Calculated properties

| compound | space group | system | theory | result |
|---|---|---|---|---|
| SrMnF6 | R-3m | (01-12) surface, ending in F over 2 F | r2SCAN+U | energy of occupied surface states above the valence band maximum 0.44 eV; empty surface state depth below EC 0.22 eV; direction-averaged surface stress (tensile positive) 1.1 N/m |
| Ge(SO3)2 (10-1) | P21/c | O-terminated, with O and O beneath | r²SCAN | energy of occupied surface states above the valence band maximum 0.69 eV; direction-averaged surface stress (tensile positive) 0.3 N/m |
| Mg2GaSbN4 (010) | Pmn21 | Mg2N2-terminated, with GaSbN2 beneath | r²SCAN | energy of occupied surface states above the valence band maximum 0.11 eV; direction-averaged surface stress (tensile positive) -0.3 N/m |
| BaLaAuTe2S (011) | Cmcm | Au-terminated, with Te beneath | r2SCAN+rVV10 | energy of occupied surface states above the valence band maximum 0.33 eV; direction-averaged surface stress (tensile positive) 0.5 N/m |